DFT results

The etch step (*Si)SiF3 + HF(g) → *SiH + SiF4(g) (HF breaking the last Si-Si back bond; once the site has reacted with 2 F2) on F-terminated Si(100)-(2×1), one F per dimer atom (surface area of 1.18 nm² per cell) was studied in RPBE//r²SCAN+rVV10 (remark: r2SCAN+rVV10 missed its lab check on barriers), where its activation barrier (from the adsorbed state) equals 1.61 eV, its transition-state energy (relative to the separated reactants) equals 1.75 eV, its reverse barrier (from the adsorbed products) equals 3.64 eV and its overall barrier (largest rise from any state to a later one, desorption included) equals 1.75 eV. The etch step (*O)3Si(OH) + HCl(g) → (*O)3SiCl + H2O(g) (HCl replacing OH) on amorphous SiO2 with 1.4 free OH per nm² (at the Si that starts bonded to O at 1.62, O at 1.63, O at 1.65 and O at 1.66 Å, whose 1.62 Å bond breaks, 1.45 nm² cell) was studied in rev-vdW-DF2//r²SCAN+rVV10 (remark: r2SCAN+rVV10 missed its lab check on barriers; one patch of a glass that a learned potential made; one site of one small amorphous model; the surface is metastable, as it has a lower form), where its activation barrier (from the adsorbed state) equals 1.05 eV, its transition-state energy (relative to the separated reactants) equals 0.70 eV and its reverse barrier (from the adsorbed products) equals 0.68 eV.